Computed values

With HSE06 with spin–orbit coupling, we obtain for negative charge carriers (e⁻) in Li5SbO5 [C2/m, no. 12] a (PF/τ)_max (300 K) of 3.1 ×10¹⁰ W/(m K² s), a (PF/τ)_max (600 K) of 8.5 ×10¹⁰ W/(m K² s) and a (PF/τ)_max (900 K) of 15 ×10¹⁰ W/(m K² s).

Calculations on BaAuTeF [P4/nmm, no. 129] with HSE06 with spin–orbit coupling yield a σ/τ (undoped, 900 K) of 0.0017 ×10¹⁸ per Ω m s.